Calculated properties

- hexagonal zirconium tantalum gallium carbide (Zr3Ta2Ga3C) (P63/mcm, No. 193), (11-22) face: r2SCAN γ_surf 2.25 J/m²
- rhombohedral ordered Mg0.5Hg0.5Te (01-12) surface (R-3m, No. 166): r²SCAN+rVV10 γ_surf 0.24 J/m²
- hexagonal actinium iodide (AcI3) (P63/m, No. 176), (23-50) face: r²SCAN+rVV10 γ_surf 0.20 J/m²
- tetragonal silver zinc aluminum telluride (AgZn2AlTe4) (I-42m, No. 121), (110) face: r2SCAN γ_surf 0.32 J/m²